| compound | symmetry | system | functional | remark | result | measured |
|---|---|---|---|---|---|---|
| carbon (C) | C2/m | -0.5% uniaxial strain along [100] | DFT-HSE06 | - | theoretical E_gap 4.8 eV | unstrained C (phase not stated): band gap = 5.4 eV |
| FeRh4AgGa2 | P4/mmm | - | DFT-PBEsol | - | near-Fermi-level density of states (DOS, window half-width ≈ 0.2 eV) 0.503 states/eV per atom; spin polarisation near the Fermi level -9.27 %; maximum spin magnetic moment on a single atom 3.148 μB | - |
| MnHg3Se4 | P-43m | spins ferromagnetic | MS-PBEl | - | near-Fermi-level density of states (DOS, window half-width ≈ 0.4 eV) 0.062 states/eV per atom; spin polarisation near the Fermi level 84.82 %; maximum spin magnetic moment on a single atom 4.385 μB | - |
| ordered SnS0.25Se0.75 | C2/m | -1.6% uniaxial strain along [001] | optB86b-vdW | - | V/N 26 Å3/atom | - |
| MgMoO4 | I41/a | - | DFT-PBEsol | - | lowest optical-branch frequency at the BZ center (negative for an imaginary mode) 116.4 1/cm | - |
| ScMnGe | I4/mmm | - | DFT-PBEsol | - | ΔHf -0.6 eV atom⁻¹ | - |
| ZnGa2Po4 | Aem2 | - | DFT-PBEsol | - | ΔE relative to the I-4 configuration 5.511 meV per atom | - |
| strontium gallate (SrGa2O4) | Pnma | - | SevenNet-0 (machine-learned potential) | - | K0 153 GPa | - |
| CoRuFe16 | C2/m | - | DFT-PBEsol | - | avg. NN distance at the Fe site (12 neighbors) 2.423 Å | - |
| Al2SnSe | I-42d | - | DFT-PBEsol | - | CBM effective mass 0.08 m0 | - |
| BaCa3Rh6Cu2 | R3m | on the lattice of BaCa3Pt6Cu2 | DFT-PBEsol | - | near-Fermi-level density of states (DOS, window half-width ≈ 0.4 eV) 0.944 states/eV per atom | - |
| Cd4SnSe5 | I-4 | - | MACE-MPA-0 (machine-learned potential) | without LO-TO splitting | ω_max(Γ) 159 1/cm | - |